Q: What does GLLB-SC give for the (010) surface of Na5LiC6 (space group Imm2) (6.1 Å film)?
A: The computed bandgap energy is 6.86 eV.